{"compound": "KCu3Te2", "space_group": "C2/m, no. 12", "method": "r²SCAN", "n(Te 5p) per atom summed over filled states": 4.9, "band center ε_5p − E_VBM of occupied Te states [eV]": -3.54}
{"compound": "Pd3ScO6", "space_group": "Cmmm, no. 65", "method": "r²SCAN", "volume scaling exponent of the magnetic moment": 0.07, "bulk modulus (K) [GPa]": 205}
{"compound": "CrFe3P4", "space_group": "Pm, no. 6", "method": "r²SCAN", "largest sphere-integrated spin magnetisation [μB]": 1.47}
{"compound": "Zn2Ga", "space_group": "I4/mmm", "method": "r²SCAN", "plasma energy [eV]": 9.45, "root-mean-square Fermi velocity [×10⁵ m/s]": 15.7, "electrical resistivity times electron MFP [×10⁻¹⁶ Ω m²]": 9.00, "ω_p,min [eV]": 6.12, "maximum plasma energy ħω_p [eV]": 10.74, "resistivity–mean free path product along the best axis [×10⁻¹⁶ Ω m²]": 7.03}
{"compound": "Fr5AgO2Te", "space_group": "P4/mmm, no. 123", "method": "r2SCAN+rVV10", "E_f [eV/atom]": -1.1}
{"compound": "Nb2WO6", "space_group": "P42/mnm, no. 136", "method": "r2SCAN+U", "E_f [eV/atom]": -2.6}
{"compound": "TiNiAs2", "space_group": "Pnma, no. 62", "method": "r²SCAN", "absolute value of the nuclear quadrupole coupling constant of nickel [MHz]": 9.78, "highest pure quadrupole resonance frequency of nickel [MHz]": 5.42}
{"compound": "Hf2ZrIrAu2Al3", "space_group": "Amm2", "method": "r²SCAN", "n(Hf 5d) per atom summed over filled states": 3.0, "occupied Hf 5d band centre relative to E_F [eV]": -2.47, "n(Zr 4d) per atom summed over filled states": 3.0, "occupied Zr 4d band centre relative to E_F [eV]": -2.21, "n(Ir 5d) per atom summed over filled states": 8.1, "occupied Ir 5d band centre relative to E_F [eV]": -3.37}